First-principles data

| crystal | symmetry | system | theory | remark | result |
|---|---|---|---|---|---|
| reactant complex of the gas-phase protolysis Cu(hfac)(cod) + HCl → Cu(cod)Cl + Hhfac | - | singlet; Hhfac: hexafluoroacetylacetone (enol), cod: 1,5-cyclooctadiene, hfac: hexafluoroacetylacetonate | PBE0-D3(BJ)//ωB97X-D3(BJ) | not checked against measurements | enthalpy relative to the separated reactants at 298 K -30.6 kJ/mol |
| 4H-SiC | P63mc | pair made of vanadium substituting for Si and a C self-interstitial, lowest-energy structure taken separately for each charge | DFT (r2SCAN) | not checked against measurements | P_min (q = 0), lowest principal value of the elastic dipole tensor Pij (P > 0 for expansion) 8.3 eV; intermediate principal elastic dipole component, charge 0 (sign convention: positive = expansive) 16.0 eV; largest eigenvalue of the defect force-dipole tensor at charge 0 (positive when the defect expands the lattice) 35.3 eV |
| reaction Al(N(CH3)2)2Cl* → Al(N(CH3)2)2* + Cl* on Al/Cu-terminated θ-CuAl2(101) | - | - | optB88-vdW//rev-vdW-DF2 | the same calculation in rev-vdW-DF2 missed its lab check | activation energy from the adsorbed reactant 0.64 eV; ETS relative to the gas-phase reactant -1.91 eV |
| H interstitial in amorphous In-Hf-O (In:Hf = 5:1) | - | charge -1, hydroxyl O bonded to In at 2.15, 2.27 and 2.37 Å, next O at 2.56 Å from H | DFT (r2SCAN) | a learned potential made the glass; this method's wavenumbers just missed their lab check | O-H stretching frequency in the harmonic approximation 3600 cm⁻¹; oxygen–hydrogen bond length 0.972 Å; Bader charge of H 0.55 e |